Calculated properties

DFT-r2SCAN gives Sr3Ag2Sn4 [C2/m, #12] a C46 of -3.4 GPa.

DFT-r2SCAN gives NbPt6Zn [P4/mmm, #123] a λ at the reflectance dip of 620 nm and a reflectance at the local minimum of the reflection spectrum of 57 %.

DFT-r2SCAN gives La3Co2Al3 [C2/m, #12] a bare conduction-electron plasma energy Ep of 2.41 eV, a smallest principal Drude plasma energy ħω_p of 1.90 eV, a lowest plasmon energy of 13.31 eV, a solar energy absorption of an opaque layer of 43 %, a visible light transmission (VLT) through a 10 nm film of 22 % and a hyperbolic spectral bandwidth Δ(ħω) of 0.00 eV.

DFT-r2SCAN predicts that VIrGe [P-6m2] has a ρλ along the worst axis of 24.0 ×10⁻¹⁶ Ω m².